the reaction Al(CH3)2ClI* → Al(CH3)ClI* + CH3* on Al/Sc-terminated Al3Sc(111) by RPBE//rev-vdW-DF2 (remark: a lower path, on which other bonds change too, may exist; the saddle is mainly another motion than the bond's breaking) => activation energy from the adsorbed reactant 1.20 eV
splitting of adsorbed H2 into 2 adsorbed hydrogen atoms on the rhodium (111) surface carrying 2.0 CH2CHCH2 species per square nanometer, A = 1.01 nm² by r2SCAN+rVV10//rev-vdW-DF2 (remark: the same calculation in rev-vdW-DF2 missed its lab check on clean surfaces' barriers; it may split as it lands; the slab's lower magnetic state isn't used) => activation energy from the adsorbed reactant 0.00 eV